[r²SCAN+rVV10] antipolar Pbca Hf0.5Zr0.5O2 co-doped with 12.5% Gd and 6.25% Ti on the cation sublattice and charge-compensated by 3.12% vacancies on the O sublattice, stress-free, one quasi-random Hf13Zr13Gd4Ti2O62 cell: mean Bader charge of Gd = 2.21 e, mean Bader charge of Hf = 2.72 e, mean Bader charge of Zr = 2.68 e, mean Bader charge of Ti = 2.30 e, mean Bader charge of O = -1.35 e
[r²SCAN+rVV10] charge-compensated Gd/Ce co-doped polar orthorhombic HfO2 (Pca2_1) with Gd on 12.5% and Ce on 6.25% of cation sites and vacancies on 3.12% of O sites, stress-free, one quasi-random Hf26Gd4Ce2O62 cell (remark: the polar phase is strongly distorted): mean Bader charge of Gd = 2.20 e, mean Bader charge of Hf = 2.73 e, mean Bader charge of Ce = 2.40 e, mean Bader charge of O = -1.36 e
[r²SCAN+rVV10] monoclinic (P21/c) HfO2 with Gd on 6.25% of the cation sites and compensating vacancies on 1.56% of the O sites, stress-free, one quasi-random Hf30Gd2O63 cell: mean Bader charge of Gd = 2.20 e, mean Bader charge of Hf = 2.72 e, mean Bader charge of O = -1.36 e
[r²SCAN+rVV10] charge-compensated Gd/Ce co-doped polar orthorhombic HfO2 (Pca2_1) with Gd on 6.25% and Ce on 3.12% of cation sites and vacancies on 1.56% of O sites, stress-free, one quasi-random Hf29Gd2CeO63 cell: mean Bader charge of Gd = 2.21 e, mean Bader charge of Hf = 2.73 e, mean Bader charge of Ce = 2.37 e, mean Bader charge of O = -1.36 e
[r²SCAN+rVV10] polar o-ZrO2 co-doped on the cation sublattice with Gd (6.25%) and Nb (6.25%), stress-free, one quasi-random Zr28Gd2Nb2O64 cell: mean Bader charge of Gd = 2.21 e, mean Bader charge of Zr = 2.69 e, mean Bader charge of Nb = 2.88 e, mean Bader charge of O = -1.33 e
[r²SCAN+rVV10] tetragonal (P42/nmc) HfO2 with Gd on 6.25% of the cation sites and F on 3.12% of the anion sites, stress-free, one quasi-random Hf30Gd2O62F2 cell (remark: the tetragonal cell is distorted, and is tetragonal only on average): mean Bader charge of Gd = 2.22 e, mean Bader charge of Hf = 2.74 e, mean Bader charge of O = -1.37 e, mean Bader charge of F = -0.81 e
[r²SCAN+rVV10] polar orthorhombic (Pca21) Hf0.5Zr0.5O2 with Gd on 6.25% of the cation sites and compensating vacancies on 1.56% of the O sites, (001) film at -2% biaxial strain, one quasi-random Hf15Zr15Gd2O63 cell: mean Bader charge of Gd = 2.19 e, mean Bader charge of Hf = 2.72 e, mean Bader charge of Zr = 2.68 e, mean Bader charge of O = -1.36 e
[r²SCAN+rVV10] tetragonal (P42/nmc) phase of HfO2 doped with Gd on 12.5% of cation sites, with 3.12% of the O sites vacant for charge compensation, clamped to the polar phase's (111) plane at -2% biaxial strain, in its own lowest orientation, one quasi-random Hf28Gd4O62 cell (remark: the tetragonal cell is distorted, and is tetragonal only on average): mean Bader charge of Gd = 2.21 e, mean Bader charge of Hf = 2.73 e, mean Bader charge of O = -1.38 e
[r²SCAN+rVV10] O-deficient, Gd-doped monoclinic ZrO2 (P21/c), 6.25% of cation sites holding Gd and 1.56% of O sites empty for charge neutrality, clamped to the polar phase's (001) plane at -3% biaxial strain, in its own lowest orientation, one quasi-random Zr30Gd2O63 cell (remark: the monoclinic phase is strongly distorted): mean Bader charge of Gd = 2.19 e, mean Bader charge of Zr = 2.67 e, mean Bader charge of O = -1.34 e
[r²SCAN+rVV10] (Gd, Ta):ZrO2, antipolar orthorhombic Pbca, Gd/(all cations) = 3.12%, Ta/(all cations) = 3.12%, stress-free, one quasi-random Zr30GdTaO64 cell: mean Bader charge of Gd = 2.21 e, mean Bader charge of Zr = 2.69 e, mean Bader charge of Ta = 3.04 e, mean Bader charge of O = -1.34 e
[r²SCAN+rVV10] polar orthorhombic (Pca21) HfO2 with Gd on 6.25% of the cation sites and compensating vacancies on 1.56% of the O sites, (001) film at -2% biaxial strain, one quasi-random Hf30Gd2O63 cell: mean Bader charge of Gd = 2.19 e, mean Bader charge of Hf = 2.72 e, mean Bader charge of O = -1.36 e
[r²SCAN+rVV10] monoclinic (P21/c) Hf0.5Zr0.5O2 with Gd on 12.5% and Si on 6.25% of cation sites and compensating vacancies on 3.12% of O sites, stress-free, one quasi-random Hf13Zr13Gd4Si2O62 cell: mean Bader charge of Gd = 2.21 e, mean Bader charge of Hf = 2.71 e, mean Bader charge of Zr = 2.67 e, mean Bader charge of Si = 3.30 e, mean Bader charge of O = -1.38 e
[r²SCAN+rVV10] tetragonal P42/nmc HfO2 with Gd and Nb substituting 6.25% and 6.25% of the cations, respectively, stress-free, one quasi-random Hf28Gd2Nb2O64 cell (remark: the tetragonal cell is distorted, and is tetragonal only on average): mean Bader charge of Gd = 2.22 e, mean Bader charge of Hf = 2.74 e, mean Bader charge of Nb = 2.84 e, mean Bader charge of O = -1.36 e
[r²SCAN+rVV10] monoclinic P21/c ZrO2 co-doped with Gd (6.25%) and Ta (6.25%) on the cation sublattice, stress-free, one quasi-random Zr28Gd2Ta2O64 cell: mean Bader charge of Gd = 2.20 e, mean Bader charge of Zr = 2.68 e, mean Bader charge of Ta = 3.03 e, mean Bader charge of O = -1.34 e
[r²SCAN+rVV10] nonpolar orthorhombic Pbcn HfO2 co-doped with 3.12% Gd on the cation sublattice and 1.56% F on the anion sublattice, stress-free, one quasi-random Hf31GdO63F cell: mean Bader charge of Gd = 2.24 e, mean Bader charge of Hf = 2.74 e, mean Bader charge of O = -1.37 e, mean Bader charge of F = -0.82 e
[r²SCAN+rVV10] Gd,Si-codoped t-HfO2 (P42/nmc) with 6.25% Gd and 3.12% Si on the cation sublattice and 1.56% of O sites vacant for charge compensation, stress-free, one quasi-random Hf29Gd2SiO63 cell (remark: the tetragonal cell is distorted, and is tetragonal only on average; the atoms moved further after the cell was relaxed, which leaves some stress): mean Bader charge of Gd = 2.23 e, mean Bader charge of Hf = 2.73 e, mean Bader charge of Si = 3.31 e, mean Bader charge of O = -1.38 e
[r²SCAN+rVV10] Gd,Ce-codoped t-ZrO2 (P42/nmc) with 12.5% Gd and 6.25% Ce on the cation sublattice and 3.12% of O sites vacant for charge compensation, stress-free, one quasi-random Zr26Gd4Ce2O62 cell: mean Bader charge of Gd = 2.22 e, mean Bader charge of Zr = 2.69 e, mean Bader charge of Ce = 2.41 e, mean Bader charge of O = -1.35 e
[r²SCAN+rVV10] HfO2:Gd,Sc (Pbcn, cation fractions 3.12% Gd and 3.12% Sc, compensating V_O on 1.56% of O sites), stress-free, one quasi-random Hf30GdScO63 cell: mean Bader charge of Gd = 2.20 e, mean Bader charge of Hf = 2.73 e, mean Bader charge of Sc = 2.14 e, mean Bader charge of O = -1.37 e
[r²SCAN+rVV10] charge-compensated Gd/Ce co-doped polar orthorhombic Hf0.5Zr0.5O2 (Pca2_1) with Gd on 6.25% and Ce on 3.12% of cation sites and vacancies on 1.56% of O sites, stress-free, one quasi-random Zr15Hf14Gd2CeO63 cell: mean Bader charge of Gd = 2.21 e, mean Bader charge of Hf = 2.73 e, mean Bader charge of Zr = 2.69 e, mean Bader charge of Ce = 2.37 e, mean Bader charge of O = -1.35 e
[r²SCAN+rVV10] O-deficient, Gd-doped monoclinic ZrO2 (P21/c), 12.5% of cation sites holding Gd and 3.12% of O sites empty for charge neutrality, clamped to the polar phase's (001) plane at 0% biaxial strain, in its own lowest orientation, one quasi-random Zr28Gd4O62 cell: mean Bader charge of Gd = 2.20 e, mean Bader charge of Zr = 2.67 e, mean Bader charge of O = -1.35 e
[r²SCAN+rVV10] Gd,Sc-codoped t-Hf0.5Zr0.5O2 (P42/nmc) with 3.12% Gd and 3.12% Sc on the cation sublattice and 1.56% of O sites vacant for charge compensation, stress-free, one quasi-random Hf15Zr15GdScO63 cell: mean Bader charge of Gd = 2.22 e, mean Bader charge of Hf = 2.74 e, mean Bader charge of Zr = 2.70 e, mean Bader charge of Sc = 2.12 e, mean Bader charge of O = -1.36 e
[r²SCAN+rVV10] Gd,Ce-codoped t-Hf0.5Zr0.5O2 (P42/nmc) with 12.5% Gd and 6.25% Ce on the cation sublattice and 3.12% of O sites vacant for charge compensation, stress-free, one quasi-random Hf13Zr13Gd4Ce2O62 cell (remark: the tetragonal cell is distorted, and is tetragonal only on average; nearer to cubic than to tetragonal): mean Bader charge of Gd = 2.22 e, mean Bader charge of Hf = 2.72 e, mean Bader charge of Zr = 2.69 e, mean Bader charge of Ce = 2.39 e, mean Bader charge of O = -1.36 e
[r²SCAN+rVV10] (Gd, Ta):Hf0.5Zr0.5O2, antipolar orthorhombic Pbca, Gd/(all cations) = 6.25%, Ta/(all cations) = 6.25%, stress-free, one quasi-random Hf14Zr14Gd2Ta2O64 cell: mean Bader charge of Gd = 2.21 e, mean Bader charge of Hf = 2.73 e, mean Bader charge of Zr = 2.69 e, mean Bader charge of Ta = 3.04 e, mean Bader charge of O = -1.35 e
[r²SCAN+rVV10] Gd,Ga-codoped t-Hf0.5Zr0.5O2 (P42/nmc) with 3.12% Gd and 3.12% Ga on the cation sublattice and 1.56% of O sites vacant for charge compensation, stress-free, one quasi-random Hf15Zr15GdGaO63 cell: mean Bader charge of Gd = 2.22 e, mean Bader charge of Hf = 2.73 e, mean Bader charge of Zr = 2.69 e, mean Bader charge of Ga = 2.00 e, mean Bader charge of O = -1.36 e
[r²SCAN+rVV10] monoclinic (P21/c) ZrO2 with Gd on 6.25% and Ga on 6.25% of cation sites and compensating vacancies on 3.12% of O sites, stress-free, one quasi-random Zr28Gd2Ga2O62 cell: mean Bader charge of Gd = 2.21 e, mean Bader charge of Zr = 2.68 e, mean Bader charge of Ga = 1.99 e, mean Bader charge of O = -1.34 e
[r²SCAN+rVV10] polar o-HfO2 co-doped on the cation sublattice with Gd (3.12%) and Nb (3.12%), stress-free, one quasi-random Hf30GdNbO64 cell: mean Bader charge of Gd = 2.21 e, mean Bader charge of Hf = 2.73 e, mean Bader charge of Nb = 2.88 e, mean Bader charge of O = -1.36 e
[r²SCAN+rVV10] monoclinic (P21/c) HfO2 with Gd on 12.5% of the cation sites and compensating vacancies on 3.12% of the O sites, stress-free, one quasi-random Hf28Gd4O62 cell: mean Bader charge of Gd = 2.20 e, mean Bader charge of Hf = 2.71 e, mean Bader charge of O = -1.37 e